Task: estimate the r2SCAN result for tantalum trialuminide (TaAl3) (I4/mmm, tetragonal) (D0₂₂ structure, (001)[010] shear at a constant hydrostatic pressure of 8 GPa, other stresses relaxed, stress and strain measured from the pressurized state) (remark: past the first instability in r2SCAN).
Answer: volume change (at 24.5% shear strain) 4.2 %, volume change (at 28% shear strain) 5.2 % and volume change (at 31.5% shear strain) 6.1 %

Q: What does TASK give for a C vacancy near the interface of SiO2 on 4H-SiC(1-100) (2.0 Å into the 4H-SiC from interface 1, at a site bonded to 4 Si) (remark: one site in one model; the same calculation in HSE06 missed its lab check)?
A: The transition level above valence band of 4H-SiC (0/-2) is 2.66 eV.

Q: What does r²SCAN+rVV10//rev-vdW-DF2 give for the reaction CH2OH* → CHOH* + H* on Si-terminated HfSi(210) (axes b < c < a) (remark: the same calculation in rev-vdW-DF2 missed its lab check)?
A: The activation barrier from the adsorbed reactant is 0.87 eV.

Task: estimate the harmonic transition-state theory on r²SCAN+rVV10//rev-vdW-DF2 result for H2O* dissociation into OH* + H* on the Rh(211) surface at an acac coverage of 1.7 nm⁻² (1.78 nm² cell, acac: acetylacetonate) (remark: the same calculation in rev-vdW-DF2 missed its lab check on clean surfaces' barriers; any barrier to entering the layer is left out; the slab's lower magnetic state isn't used).
Answer: log10 of the reaction probability per collision from the gas (300 °C, if the layer doesn't block it) -1.6

Q: What does r²SCAN-D4//ωB97X-D3(BJ) give for the product complex (PC) for the ligand exchange TiHF3(g) + AlH3(g) → TiH2F2(g) + AlH2F(g) (singlet state) (remark: not checked against measurements)?
A: The enthalpy at 298 K relative to the separated reactants is -91.3 kJ/mol.

Q: What does LC-ωPBE-D3(BJ)/SMD//B3LYP-D4 give for Ge-Ge scission by OH⁻(aq) (Ge model cluster: GeH2(GeH3)-GeH3) (explicit solvation by 4 extra waters, 1 molar etchant, direct channel, not via an adduct) (remark: this method missed its lab check; ωB97M-V's barriers for Ge and SiGe are far above those from measured etch rates)?
A: The Gibbs energy barrier at 25 °C (largest rise from the reactants or any minimum reached first) is 117.6 kJ/mol and the log10 of the Eyring rate per bond in s⁻¹ (25 °C, 1 mol/L of etchant) is -7.8.

Task: estimate the r²SCAN on HSE06 geometries result for a substitutional rhodium impurity at the germanium site in rutile germanium dioxide (charge +1, spin 1, about D2h symmetry, nucleus: O with 3 Ge at 1.88 to 1.90 Å, 3.92 Å from the atom with the most spin, mean of 8 alike) (remark: in a test radical the isotropic part was over 25% off the all-electron value).
Answer: isotropic ¹⁷O hyperfine coupling a -0.74 MHz and axial ¹⁷O hyperfine coupling b (A∥ = a + 2b) -0.80 MHz

Q: What does RPBE on rescaled r²SCAN geometries give for He trapped at a vacancy of Ti in TiSi (Pnma) (He next to 7 Si and 6 Ti, including the vacancy's formation, He taken from He gas, removed Ti referred to the pure element) (remark: not checked against measurements)?
A: The solution energy (without zero-point energy) is 4.26 eV and the solution energy (with zero-point energy from r2SCAN) is 4.35 eV.

Task: estimate the ωB97X-D3(BJ) result for the transition state of the gas-phase oxygen transfer RuCl4 + N2O → RuOCl4 + N2 (singlet path) (remark: spin-contaminated).
Answer: magnitude of the imaginary frequency 774 cm-1, Cl-O distance (additional bond between the two reactants) 4.05 Å, Cl-O Mayer bond order (additional bond between the two reactants) 0.12, total Hirshfeld charge on the first reactant's atoms -0.07 e and magnitude of the net spin population on the first reactant's atoms 0.10

Task: estimate the r²SCAN+rVV10 result for the band of the Hf-Cl stretch of Cl bonded to Hf and Ru (2 modes per cell) at the reacting site after the step HfCl4 → HfCl3* + Cl* on adsorbate-free Ru(0001) (1.0 nm² supercell) (remark: not checked against measurements; the product may have lower forms).
Answer: infrared intensity (per cell, field normal to the surface) 1.8 km/mol

Q: What does HSE06 give for an H interstitial near the SiO2/GaN(1-100) interface (1.9 Å into the amorphous SiO2 from interface 2, bonded to 1 O at charge +1, bonded to 1 Si at charge -1, Fermi level at the VBM of GaN, against H2 molecules) (remark: one site in one model; its depth differs with its charge; not checked against measurements)?
A: The formation energy (charge -1) is 3.76 eV.

Task: estimate the rev-vdW-DF2//r²SCAN+rVV10 result for the reaction CH3* + H* → CH4(g) (recombinative desorption) at facing atoms of two dimer rows (Si-CH3 and Ge-H) on otherwise clean silicon(001) with the 2×1 reconstruction (2.36 nm² surface cell) (remark: r2SCAN+rVV10 missed its lab check on barriers; a bare dimer is flat rather than buckled in some state; a spin crossing wasn't calculated).
Answer: activation barrier 2.33 eV